Computed values

With r²SCAN, we obtain for a Zn atom (bonded to 4 O; 2.65 Å from the defect) at an O vacancy (charge +2; the missing O was bonded to 4 Zn; nearest metals Zn at 2.4 Å, Zn at 2.5 Å, Zn at 2.5 Å, Zn at 2.6 Å and Zn at 2.8 Å) in indium zinc oxide (amorphous, 1 In per 3 Zn) (remark: not checked against measurements; a learned potential made the glass; without the cell's charged background, about 0.2 eV higher per unit of positive charge; with the core hole its sign may differ) an initial-state Zn 1s core-level shift (CLS) from the mean Zn binding energy in the defect-free film of -0.15 eV and a change in the atom's initial-state Zn 1s binding energy on introducing the defect of 0.02 eV.
Calculations on TiBr4 bound to the Si-terminated (210) face of TiSi (unit cell with b < c < a) with detailed balance with unit sticking on optB88-vdW//rev-vdW-DF2 (remark: the same calculation in rev-vdW-DF2 missed its lab check on binding energies) yield a log10(k_des/s⁻¹) at 200 °C of -8.4, a log10(k_des/s⁻¹) at 300 °C of -3.9 and a log10(k_des/s⁻¹) at 400 °C of -0.9.
With LC-ωPBE, we obtain for a Si dangling bond (backed by two Si and one O) near the interface of Al2O3 on Si(001) (0.6 Å into the Si from interface 1, the upper (001) face of Si against Al2O3, total charge 0, reaction: Si• + H2O → Si-OH + H) (remark: one path at one site in one model; the released atom ends up bonded, not free; an end point may not be fully relaxed; more than one step, with one saddle converged; not checked against measurements) a reverse activation energy of 1.06 eV.
With r²SCAN, we obtain for an O atom (bonded to 2 In and 1 Zn; to 2 In, 1 Ga and 1 Zn without the defect; 2.34 Å from the defect) at an O vacancy holding one H (charge -1; as H on metal; the missing O was bonded to 3 In and 1 Zn; nearest metals Zn at 1.7 Å, In at 2.1 Å, In at 2.4 Å, In at 2.5 Å and In at 3.5 Å) in amorphous In-Ga-Zn-O (In:Ga:Zn = 3:1:2) (remark: not checked against measurements; a learned potential made the glass; it may ionize in a larger cell; metals trap two of the electrons, and in HSE06 such forms are almost never as stable as charge +1; without the cell's charged background, about 0.2 eV higher per unit of positive charge; with the core hole its sign may differ) an initial-state O 1s core-level shift (CLS) from the mean O binding energy in the defect-free film of -0.20 eV and a change in the atom's initial-state O 1s binding energy on introducing the defect of -0.17 eV.
Calculations on atomic H adsorbed on hydroxylated bixbyite Y2O3(111), with 3.1 bridging OH per nm² (coverage of 0.52 nm⁻²) with r2SCAN+rVV10 yield a shortest adsorbate–surface H–O distance of 0.96 angstrom.
With r²SCAN, we obtain for a Zn atom (bonded to 4 O; 3.82 Å from the defect) at an O vacancy holding one H (charge +1; as H on metal; the missing O was bonded to 1 In and 3 Zn; nearest metals Zn at 1.8 Å, In at 2.1 Å, Zn at 2.3 Å, Zn at 2.5 Å and Zn at 3.6 Å) in amorphous In-Ga-Zn-O (In:Ga:Zn = 1:1:2) (remark: such values missed their lab check; a learned potential made the glass) a nuclear quadrupole coupling constant C_Q of ⁶⁷Zn of 25.9 MHz and an EFG asymmetry parameter η of 0.71.
With PBE0-D3(BJ), we obtain for the gas-phase reaction MoO2Cl2(PMe3) → MoO2Cl2 + PMe3 (remark: this method missed its lab check) an enthalpy of bond dissociation at 298 K of 106.7 kJ/mol and a reaction entropy ΔSr (298 K, 1 bar) of 164 J/(mol K).
With rev-vdW-DF2, we obtain for adsorbed CO on the N/Ti-terminated (100) surface of TiN (simulation cell of 1.07 nm² in the surface plane) (remark: a forced packing, past saturation) a surface work function at 12.1 adsorbates/nm² of 5.07 eV, a mean Bader partial charge summed over each adsorbate, at 12.1 adsorbates per square nanometer of -0.22 e, a surface work function at 13.0 adsorbates/nm² of 5.29 eV and a mean Bader partial charge summed over each adsorbate, at 13.0 adsorbates per square nanometer of -0.16 e.
With DD-PBE0 on HSE06 geometries, we obtain for N on O's site next to a vacancy of O in rutile SnO2 in P42/mnm (charge +2, spin 1/2, about C2v symmetry, nucleus: O with 3 Sn at 1.96 to 2.06 Å, 3.32 Å from the atom with the most spin, mean of 2 alike) a ¹⁷O isotropic hyperfine coupling constant of 0.79 MHz, an anisotropic ¹⁷O hyperfine coupling constant b (A∥ = a + 2b) of 0.10 MHz, a ¹⁷O NQCC of 6.42 MHz and a Voronoi spin population of the atom of -0.002 electrons.
Calculations on an In atom (bonded to 6 O; 3.90 Å from the defect) at interstitial H (charge +1; as a hydroxyl; nearest metals Ga at 2.3 Å, Zn at 2.5 Å, Zn at 2.5 Å, In at 2.6 Å and Zn at 2.7 Å) in InGaZnO4 in the amorphous phase with r²SCAN (remark: such values missed their lab check, which had only other elements; a learned potential made the glass) yield a nuclear quadrupole interaction constant C_Q(¹¹⁵In) of 215 MHz and an EFG asymmetry parameter η of 0.47.
With one-shot HSE06 on r2SCAN+rVV10 orbitals and geometries, we obtain for a free-standing (001)-oriented anatase TiO2 film (I41/amd, 6 cation layers thick) (nothing adsorbed on either face) (remark: not checked against measurements; the k-mesh can miss a band edge) a two-surface average ionization energy (IE) of 7.50 eV.
With rev-vdW-DF2, we obtain for adsorbed cyclo-C(CH3)(O)CHCHCHCH on the (211) surface of rhodium (remark: this method missed its lab check) a formation energy referenced to gas-phase CH4, H2O and H2 of 4.87 eV.
Calculations on the reaction P=O + NH3 → P(NH2)-OH of one molecule with one P=O bond in amorphous phosphosilicate with a 1:8 phosphorus-to-silicon atom ratio (represented by Si32P4O74) (at one 1.45 Å bond picked as typical, with the attacked P bonded to 4 O, and the double bond's O to 1 P) with transition-state theory on r2SCAN+rVV10 (remark: not checked against measurements; the glass is a bond-switching model; no tunnelling or back reaction) yield a pre-exponential factor including the ZPE term at 900 °C (log10 of the value in s⁻¹) of 10.9.
With r2SCAN on r2SCAN+rVV10 geometries, we obtain for the reaction Ta-O + HF → Ta-F + H-O of one molecule with one Ta-O bond in amorphous Ta2O5 (at one 2.07 Å bond picked as typical, with the attacked Ta bonded to 6 O, and the leaving O to 3 Ta at angles of 106° and 106° to the bond) (remark: the same calculation in r2SCAN+rVV10 missed its lab check on reaction energies; a learned potential made the glass; other bonds change too; the search is unsure in glasses with a metal; the attacked bond doesn't fully break) a ΔEr with respect to the isolated gas molecule and the empty glass host (exothermic if < 0) of 0.60 eV.
With HSE06-D3//r2SCAN+rVV10, we obtain for SiH3 adsorbed on bare α-Al2O3(0001) (coverage 0.73 per nm², intact) (remark: not checked against measurements; at best metastable, as a reacted form is lower in r2SCAN+rVV10) an E_ads (negative for stable adsorption) of -1.11 eV.
With PBE0-D3(BJ)//ωB97X-D3(BJ), we obtain for gas-phase dissociative attachment (e + BH(NH2)2 → NH2 + BH(NH2)⁻) (remark: not checked against measurements) a thermodynamic threshold energy at 0 K of 5.67 eV.
Calculations on an O atom (bonded to H and C; donating an H bond to O) of intact adsorbed acetylacetone (enol) on bare Co(0001) (coverage 1.19 per nm²) with r2SCAN ΔSCF on r2SCAN+rVV10 geometries (remark: its lab check passed, but had no case like this) yield an O 1s core-electron binding energy (CEBE) from EF on a scale anchored to one measured line of 532.31 eV.
Calculations on the first intermediate along the Si–N bond-breaking pathway for Si(NH2)2F-NH2 (SiN_x cluster model) + H3PO4 in water (3 further explicit waters, etchant at 1 mol/L, associative path; at this point: adduct) with ωB97M-V/SMD//B3LYP-D4 yield a Wiberg index of the scissile Si–N bond to the leaving group of 0.42, an IAO charge on the central Si atom of 1.81 e, a leaving-nitrogen IAO charge of -0.77 e and a Si-O WBO (newly formed bond) of 0.59.
With PBE0-D3(BJ), we obtain for gaseous [Cu(OMe)]2 a molecular dipole of 5.53 D, an E_HOMO of -5.77 eV, a computed HOMO-LUMO energy gap of 2.68 eV, a ZPE of 219.6 kJ/mol, a S°_298 of 416 J/(mol K) and a harmonic wavenumber of the most intense infrared absorption of 1082 cm^-1.
With LAK on r2SCAN geometries, we obtain for a Ga atom (bonded to 4 O at 1.83 to 1.89 Å) in amorphous In-Ga-Zn-O (In:Ga:Zn = 4:2:3) (defect-free, melt-quenched sample 5) (remark: such values missed their lab check; a learned potential made the glass) a ⁷¹Ga QCC (C_Q) of -13.7 MHz.
With rev-vdW-DF2//r2SCAN+rVV10, we obtain for the reaction MoCl5 → MoCl4* + Cl* at a full inhibitor layer of 2,2,6,6-tetramethyl-3,5-heptanedione (enol) (bound by Hthd → C11H19O2* + ½ H2; 1.3 per nm²) on bare W(110) slab (lateral cell area: 1.48 nm²) (remark: not checked against measurements; from a constrained structure, not a true saddle) an apparent activation energy relative to the separated reactants of -3.57 eV and a shift of the transition-state energy by the inhibitor, inhibited less uninhibited surface, each at its best site of 2.57 eV.
With RPBE on rescaled r2SCAN geometries, we obtain for a free-standing 1.35 nm thick (100) film of Ir in Fm-3m (7 atomic layers, 300 K, current along [001]) (remark: not checked against measurements) a width-normalized ballistic conductance of 30.2 G₀/nm, a ballistic conductance per unit cross-sectional area of 1.72 ×10¹⁵ S/m², a ballistic conductance per unit area normalised by its bulk value of 0.855 and a σ/σ_bulk in the constant relaxation time approximation with τ = τ_bulk of 0.677.
With TASK on r2SCAN geometries, we obtain for Tl-doped Ge (Fd-3m, 6.8×10²⁰ cm⁻³, 1.56 at.% substitutional Tl) (periodic neutral impurities, r2SCAN lattice of the undoped host, spin-orbit coupling neglected, conduction band minimum taken at the L point) (remark: not checked against measurements) a hole Fermi energy measured down from the top of the valence band of 0.336 eV and a depth of EF below the CB edge of 1.000 eV.
With harmonic transition-state theory on RPBE//rev-vdW-DF2, we obtain for the decomposition of surface-bound CH3C(C)O to surface-bound CH3CC and oxygen adatom on Cu(111) a log10 of the forward rate coefficient in s⁻¹ at 200 °C of -1.8, a log10 of the forward rate coefficient in s⁻¹ at 300 °C of 0.7, a log10 of the forward rate coefficient in s⁻¹ at 400 °C of 2.5 and a log10 of the reverse reaction rate per site in s⁻¹ at unit coverages and 300 °C of 3.7.